First-principles data

When the ligand transfer O* + TaF5 → O-TaF4* + F*, which hands F to a top Hf atom (originally bonded to 6 O) on pristine monoclinic HfO2(-111) (1.31 nm² supercell) is calculated with rev-vdW-DF2//r²SCAN+rVV10 (remark: not checked against measurements; a higher saddle may lie on the way), the energy barrier from the adsorbed state is 0.69 eV, the ΔE_TS (relative to the separated reactants) is -2.32 eV and the backward reaction barrier is 0.44 eV.

When the ligand transfer F* + SiCl4 → Cl* + SiFCl3, which hands Cl to a top Sc atom (originally bonded to 6 F) on six-coordinated surface site of ScF3(100) (1.62 nm² supercell) is calculated with rev-vdW-DF2//r²SCAN+rVV10 (remark: r2SCAN+rVV10 missed its lab check on barriers), the energy barrier from the adsorbed state is 0.45 eV, the ΔE_TS (relative to the separated reactants) is -0.06 eV and the E_a,rev (from the adsorbed products) is 0.79 eV.

We ran r²SCAN+rVV10 on the reaction ZnEt2 → ZnEt* + Et* (dissociative adsorption) on bare GaN(10-10) (0.99 nm² cell) (remark: this method missed its lab check on barriers; no saddle was found; the barrier from the intact adsorbed state is unknown) and found that its forward activation energy E_a (from the initial state) is 0.00 eV.

We ran HSE06-D3(BJ)//r²SCAN+rVV10 with a CCSD(T) cluster correction on the etch step H2O2(g) → H2O (near the surface, with no covalent bond to it) + O (on the site's own Si and its neighbour Si), with the surface's Si-Si parted (the first reaction of H2O2 near the Si-Si back bond of (*Si)(*SiH)SiF2; once the site has reacted with 1 HF) on Si(110) surface with each topmost Si atom bonded to one H atom (cell area 1.25 nm²) (remark: r2SCAN+rVV10 missed its lab check on barriers; another bond may react more easily) and found that its activation energy E_a with respect to the adsorbed reactant state is 0.69 eV, its ΔE_TS vs. isolated reactants is 0.39 eV and its ΔE‡_rev is 6.18 eV.

When the reaction O-H* + ZrCp(NMe2)3 → O-Zr(NMe2)3* + CpH (first ligand exchange) on α-cristobalite SiO2(101) with 4.9 single silanols per nm² (1.63 nm² cell) is calculated with RPBE//r²SCAN+rVV10 (remark: r2SCAN+rVV10 missed its lab check on barriers; a barrierless path may exist; a higher saddle may lie on the way), the reaction barrier with respect to the adsorbed initial state is 1.18 eV and the ΔE_TS (vs. separated reactants) is 1.52 eV.

We ran r²SCAN+rVV10 on the etch step HF(g) → F (on 1 Al) + H (on 1 O), with the surface's O-Al and O-Al parted (HF splitting its H-F bond, starting over Al and O) on amorphous Al2O3 with 7.2 F per nm² (1.11 nm² cell) (remark: not checked against measurements; one patch of a glass that a learned potential made; the surface is metastable, as it has a lower form) and found that its activation energy E_a with respect to the adsorbed reactant state is 0.39 eV, its ΔE_TS vs. isolated reactants is -0.62 eV and its ΔE‡_rev is 0.78 eV.

When the etch step (*F)(*NH)AlF2 → the surface without it + AlF3(g) (AlF3 leaving; once the site has reacted with 3 HF) on pristine AlN(10-10) (cell area 0.93 nm²) is calculated with rev-vdW-DF2//r²SCAN+rVV10 (remark: not checked against measurements; a higher saddle may lie on the way; it's only for a move to another site; the saddle may be that of another motion), the energy barrier measured from an intermediate state is 0.19 eV, the reverse barrier height measured from the adsorbed product state is 0.19 eV and the overall activation energy (maximum energy rise from any state to any later state, desorption included) is 3.72 eV.

We ran RPBE//r²SCAN+rVV10 on the ligand transfer F* + Al(CH3)3 → CH3* + AlF(CH3)2, which hands CH3 to a top Hf atom (originally bonded to 6 F; already with 2 CH3 in place of as many F) on HfF4(100) (1.52 nm² cell) (remark: r2SCAN+rVV10 missed its lab check on barriers; a higher saddle may lie on the way; a lower path may exist; the barrier may be largely the molecule's release from another site; the saddle covers only part of the step; the saddle may be that of another motion) and found that its energy barrier from the adsorbed state is 1.76 eV and its ΔE_TS (relative to the separated reactants) is 1.83 eV.

When the ligand transfer F* + Al(CH3)3 → CH3* + AlF(CH3)2, which hands CH3 to a top In atom (originally bonded to 3 O and 3 F; already with 1 CH3 in place of as many F) on fluorinated bixbyite In2O3(111), with 3.4 F per nm² (1.78 nm² cell) is calculated with rev-vdW-DF2//r²SCAN+rVV10 (remark: r2SCAN+rVV10 missed its lab check on barriers; a higher saddle may lie on the way; other bonds change too; the barrier may be largely the molecule's release from another site; the reagent may bind far more strongly at the surface's O), the energy barrier from the adsorbed state is 1.22 eV and the overall energy barrier, desorption included (largest energy rise from any state to any later state) is 2.08 eV.

When the reaction NH3 → NH2* + H* (dissociative adsorption) on clean titanium (0001) surface (1.19 nm² supercell) is calculated with r²SCAN+rVV10 (remark: this method missed its lab check on barriers; r2SCAN+rVV10's magnetism here may be an artefact), the energy barrier measured from the adsorbed state is 0.47 eV, the energy of the transition state above the separated reactants is -0.53 eV and the backward reaction barrier is 2.02 eV.

When the reaction H2(g) + CH3* → H* + CH4(g) (exchange with a surface group; the molecule's H atom bonds to the surface group's C atom, and the rest of the molecule stays on the surface) at a surface Al atom on otherwise adsorbate-free AlAs(110) surface (H on an adjacent As, 1.36 nm² surface cell) is calculated with r²SCAN+rVV10 (remark: not checked against measurements), the energy barrier measured from the adsorbed state is 1.12 eV, the energy of the transition state above the separated reactants is 1.00 eV, the activation energy of the reverse reaction starting from the adsorbed products is 1.12 eV and the overall activation energy, largest rise from any state to a later one, with desorption included is 1.12 eV.

We ran r²SCAN+rVV10 on the reaction GeH4 → GeH3* + H* (dissociative adsorption) on clean aluminum (111) surface (1.10 nm² supercell) (remark: this method missed its lab check on barriers) and found that its energy barrier measured from the adsorbed state is 0.67 eV, its energy of the transition state above the separated reactants is 0.47 eV, its backward reaction barrier is 0.57 eV and its maximum uphill energy along the reaction pathway, from any state to any later one is 0.67 eV.

We ran HSE06-D3(BJ)//r²SCAN+rVV10 with a ωB97M-V cluster correction on the etch step (*C)2(*CH)CH + Br(g) → (*C)2(*CH)C• + HBr(g) (Br• taking H) on H-saturated diamond(100)-(2×1) dimer rows, one H per dimer atom (1.01 nm² supercell) (remark: r2SCAN+rVV10 missed its lab check on barriers; no saddle was found; semilocal DFT tends to lower or remove radicals' barriers; the gas has taken charge in one state, which semilocal DFT tends to put too low) and found that its energy barrier from the adsorbed state is 1.32 eV.

When the reaction Te(C2H5)2(g) → TeC2H5* + C2H5* (dissociative adsorption) at the two atoms of one dimer (bare As and bare As) on β phase of the clean GaAs(001)-c(4×4) surface (dimer at the centre of its block, simulation cell of 1.28 nm²) is calculated with HSE06-D3(BJ)//r²SCAN+rVV10 (remark: r2SCAN+rVV10 missed its lab check on barriers), the energy barrier measured from the adsorbed state is 2.02 eV, the energy of the transition state above the separated reactants is 1.11 eV, the backward reaction barrier is 1.52 eV and the maximum uphill energy along the reaction pathway, from any state to any later one is 2.02 eV.

We ran HSE06-D3(BJ)//r²SCAN+rVV10 on the etch step (*N)2Si(OH)2 + H2O(g) → (*N)Si(OH)3 + *NH (H2O breaking the Si-N back bond; once the site has reacted with 1 H2O) on β-Si3N4(10-10) with surface group densities of 4.5 nm⁻² for NH2 and 4.5 nm⁻² for NH (cell area 1.32 nm²) (remark: r2SCAN+rVV10 missed its lab check on barriers; a lower path may exist) and found that its activation energy E_a with respect to the adsorbed reactant state is 2.42 eV, its ΔE_TS vs. isolated reactants is 1.80 eV and its ΔE‡_rev is 1.97 eV.

When the ligand transfer Cl* + Si(CH3)3(NMe2) → NMe2* + SiCl(CH3)3, which hands NMe2 to a top Mg atom (originally bonded to 5 Cl) on MgCl2 surface with (10-14) orientation (1.56 nm² supercell) is calculated with ωB97M-V//r²SCAN+rVV10 (remark: r2SCAN+rVV10 missed its lab check on barriers), the energy barrier from the adsorbed state is 2.41 eV, the ΔE_TS (relative to the separated reactants) is 1.23 eV and the E_a,rev (from the adsorbed products) is 0.19 eV.